DFT results

low-density a-InGaZnO₄ (ρ = 5.24 g/cm³), O atom (bonded to 1 Ga and 2 Zn; to 1 In, 1 Ga and 1 Zn without the defect; 3.14 Å from the defect) at interstitial H (charge -1; as a hydroxyl; nearest metals Zn at 2.4 Å, Zn at 2.5 Å, Zn at 2.6 Å, In at 3.1 Å and Ga at 3.3 Å) / r²SCAN (remark: not checked against measurements; a learned potential made the glass; metals trap two of the electrons, and in HSE06 such forms are almost never as stable as charge +1; includes a lasting rearrangement of the glass; without the cell's charged background, about 0.2 eV higher per unit of positive charge; with the core hole its sign may differ) / initial-state O 1s core-level binding energy shift relative to the O average in the defect-free film: -0.79 eV / initial-state contribution to the O 1s binding energy shift, referenced to the same atom with no defect present: -0.25 eV
amorphous SiO₂ with 4.1 OH/nm², reaction O-H* + MoCl5 → O-MoCl4* + HCl at a full inhibitor layer of butyltrihydroxysilane (bound by Si(nBu)(OH)3 + H* → SiC4H11O2* + H2O; 2.8 per nm²), 1.45 nm² cell, gas at 10 Pa / transition-state theory on optB88-vdW//r²SCAN+rVV10 (remark: not checked against measurements; one patch of a glass that a learned potential made; the slab has a lower form; with estimated vibrations) / log10 of the rate constant from the adsorbed state in s⁻¹ at 400 °C: 0.2
hydroxylated monoclinic HfO₂ (1̄11) facet with 2.3 terminal OH and 2.3 μ-OH groups per nm², surface Hf atom (bonded to 6 O, and to N of the adsorbate; 1.6 Å below the adsorbate-free surface's top heavy atom) beside intact adsorbed imidazole, coverage 0.76 per nm² / PBEsol ΔSCF on r²SCAN+rVV10 geometries (remark: its lab check passed, but had no case like this; its calibration, in a metal, may not carry over; less sure for a transition metal in a compound) / EB(Hf 4f7/2) (adsorbate-free surface E_vac = 0, calibrated to one experimental line): 21.14 eV
cyclo-C(CH₃)CH₂CH₂CHCHCH adsorption structure on Mo(110) / r²SCAN+rVV10//rev-vdW-DF2 (remark: the same calculation in rev-vdW-DF2 missed its lab check) / adsorption energy, with more negative values meaning stronger binding: -2.94 eV / reaction energy of formation from gaseous CH₄ and gaseous H₂: 4.97 eV
α-PbO₂-type TiO₂ with 1 Er and 1 Ta both substituting for Ti per 8 formula units, lowest arrangement found, stress-free, space group C2 / HSE06 on r²SCAN+rVV10 geometries (remark: not checked against measurements; the α-PbO2-type cell is partly reconstructed; the α-PbO2-type cell's phonons weren't tested; 4f levels left out) / calculated electronic band gap: 4.42 eV
bare Ru(0001), full inhibitor layer of 1,2-ethanedithiol (bound by ethanedithiol → C2H5S2* + ½ H2), 1.57 nm² cell, 3.2 molecules per nm² / RPBE//r²SCAN+rVV10 (remark: r2SCAN+rVV10 missed its lab check on layers' densities and losses) / average reaction energy per molecule: -1.51 eV / reaction energy for re-adsorption of the most weakly bound molecule: -1.06 eV
YSi in Cmcm, 0.2 at.% excess Y / r²SCAN + transition-state theory with r²SCAN vibrations (remark: this method missed its lab check on diffusion in compounds; a lower path may exist) / Ea of the net-transport (non-tracer) diffusivity of Y along a at 300 °C: 3.47 eV / log10 of the mass-transport (non-tracer) diffusion coefficient of Y along the a axis in cm²/s at 100 °C: -49.6 / log10 of the mass-transport (non-tracer) diffusion coefficient of Y along the a axis in cm²/s at 300 °C: -33.2 / log10 of the mass-transport (non-tracer) diffusion coefficient of Y along the a axis in cm²/s at 400 °C: -28.7 / frequency factor D0 for net Y transport along a (not the tracer value): 0.002 cm²/s / ΔV* for Y diffusion ∥ a (net transport, not tracer): 0.96 atomic volumes
Mo_2 on Si(111) terminated with 1 ML CH₃, counted as one CH₃ per top Si atom, lowest heaped or upright form / r²SCAN+rVV10 / shortest Mo-Mo internuclear distance in the cluster: 2.02 Å / distance to the nearest surface H atom: 2.66 Å / Bader charge transfer from the cluster to the support (positive when the cluster loses electrons): 0.07 e / net spin magnetization of the cluster by Hirshfeld partitioning: 0.2 Bohr magnetons / cluster–substrate binding energy excluding the relaxation of the detached cluster (positive = bound): 0.30 eV
rearranged form of bare β-Si3N4(0001), after replacing 2 N by 3 O at 0.7 places per nm², reaction 2 N(surface) + 3/2 O2(g) → 3 O(surface) + N2(g), 1.50 nm² cell / r²SCAN+rVV10 (remark: not checked against measurements; its edge-sharing tetrahedra may be unusually reactive) / mean ΔE_rxn from zero up to this coverage: -10.25 eV
2H-aluminum nitride, cadmium-on-aluminum substitution (Cd_{Al}), in its lowest form at each charge / r²SCAN (remark: not checked against measurements) / relaxation volume of the defect with charge +1, electron chemical potential at the VBM: 10.1 Å^3 / Ω_rel for q = +1 with EF at the conduction-band minimum: 16.8 Å^3 / change in formation energy per unit tensile biaxial strain in the (001) plane for charge state +1 with the Fermi level at the valence band maximum: -125 meV/% / strain derivative of the defect formation energy for uniaxial stress along [100] (tensile strain positive), charge state +1, EF at the VBM, minimum over defect orientations: -83 meV/% / max ∂E_form/∂ε for [100] uniaxial stress, tension positive, maximum taken over orientations, charge state q = +1, εF = VBM: -26 meV/%
Au monomer on monolayer WS₂, unreacted with the surface / r²SCAN+rVV10 (remark: this method missed its lab check) / energy required to remove the adatom from the surface to vacuum as a free atom: 0.96 eV
bare RuAl(110), surface Ru atom (bonded to 6 Al and 4 Ru, and to 2 C of the adsorbate; 0.2 Å above the adsorbate-free surface's top heavy atom) beside reacted MgCp2 (split into C5H5Mg (on Al and Ru) and C5H5 (on Ru)), coverage 1.00 per nm² / r²SCAN ΔSCF on r²SCAN+rVV10 geometries (remark: its lab check passed, but had no case like this; other products may be lower) / Ru 3d5/2 relative binding energy (substrate line set to zero): 0.32 eV / Ru 3d5/2 CLS in the initial-state approximation, relative to the substrate peak: 0.26 eV / relaxation contribution to the Ru 3d5/2 chemical shift with respect to the substrate peak: 0.06 eV
orthorhombic rhodium silicide(011) surface in Pnma, outer planes as cut: Rh2/Si2/Si2/Rh2 at depths of 0.0/0.7/1.8/2.5 Å, axes: 5.6 × 3.1 × 6.4 Å / r²SCAN+rVV10//rev-vdW-DF2 (remark: not checked against measurements) / vacuum work function: 4.47 eV
(101̄0) slab in vacuum with 6 cation layers cleaved from bulk wurtzite GaN (space group P6_3mc), 2×1 cell, with 1 NH3 taken up on each face per 33 Å² cell / r²SCAN+rVV10 (remark: not checked against measurements) / percentage change from bulk in the separation of cation layers 1 and 2 (labelled from the surface inwards, mean of upper and lower faces): -1.3 % / percentage change from bulk in the separation of cation layers 2 and 3 (labelled from the surface inwards, mean of upper and lower faces): -0.3 % / percentage change from bulk in the separation of cation layers 3 and 4 (labelled from the surface inwards, mean of upper and lower faces): -0.2 %
bimolecular gas-phase abstraction step CH₃ + In(CH₃)₃ → CH₄ + In(CH₂)(CH₃)₂ / r²SCAN-D4//ωB97X-D3(BJ) / enthalpy of reaction at 298 K: -18.4 kJ/mol
H interstitial in amorphous In-Ga-Zn-O (In:Ga:Zn = 3:2:1), 174-atom sample no. 7 / HSE06 (relaxed in HSE06) (remark: a learned potential made the glass; the activation energy is too high, to judge by measurements) / long-range migration barrier from the lowest-energy site, charge state +1: 1.41 eV
gas-phase reaction MoCl4(NCMe)2 → MoCl4(NCMe) + MeCN, NCMe: acetonitrile / a collision-limit estimate on r²SCAN-D4//PBE0-D3(BJ) (remark: not checked against measurements) / upper bound on log10(k∞/s⁻¹) at 200 °C: 11.4 / upper bound on log10(k∞/s⁻¹) at 300 °C: 12.5
single Cu adatom on Cu(111) with 1/4 ML of adsorbed S / r²SCAN+rVV10 in VASP (remark: not checked against measurements; the added element's arrangement is assumed) / lowest-barrier direction's hop activation energy: 0.497 eV
the reaction CH3CH(CH3)NH* → CH3CH(CH3)N* + H* on Si-terminated NiSi2(111) / rev-vdW-DF2 (remark: this method missed its lab check) / activation energy from the adsorbed reactant: 1.67 eV
W(110) (clean surface), reaction MoOCl4 → MoOCl3* + Cl* at a full inhibitor layer of (dimethylamino)trimethylsilane (bound by SiMe3(NMe2) → SiC5H14N* + ½ H2; 2.0 per nm²), 1.48 nm² cell / optB88-vdW//r²SCAN+rVV10 (remark: not checked against measurements; the inhibitors move aside, over an unknown barrier) / transition-state energy relative to the separated reactants: -3.66 eV / Ea from the adsorbed state: 0.51 eV
amorphous In-Ga mixed oxide with a molar In-to-Ga ratio of 1:5, hydroxyl's H at interstitial H (charge -1; with two electrons trapped on metals) / LAK on r²SCAN geometries (remark: such values missed their lab check, which had only other elements; a learned potential made the glass; some sites include a lasting rearrangement of the glass; most sites are probably less stable than at charge +1) / arithmetic mean of the ²H C_Q magnitudes at 8 sites: 0.231 MHz / lowest absolute value of C_Q(²H) across 8 sites: 0.150 MHz / ²H C_Q magnitude (max. of 8 sites): 0.304 MHz / site-to-site variation in the absolute ²H quadrupole coupling constant C_Q (1σ, 8 sites): 0.051 MHz
gas-phase dissociative electron attachment e⁻ + SnMe3F → SnMe2F⁻ + CH3 / PBE0-D3(BJ)//ωB97X-D3(BJ) (remark: not checked against measurements) / thermochemical onset at 0 K: 0.86 eV
an N vacancy near the interface of Si3N4 on Si(001), 2.4 Å into the amorphous Si3N4 from interface 1, at a site bonded to 3 Si / TASK (remark: one site in one model; includes a wider rearrangement of the stack; not converged with the cell's size; the same calculation in HSE06 missed its lab check) / effective correlation energy U for defect charge q = 0: -1.36 eV
tin substituting for indium together with added hydrogen near the amorphous HfO₂/amorphous In₂O₃ interface, 0.3 Å into the amorphous In2O3 from interface 1 / HSE (remark: one site in one model; one charge is only metastable; its depth differs with its charge; this method missed its lab check) / E(+2/+1) − EV, with EV of amorphous In₂O₃: 3.77 eV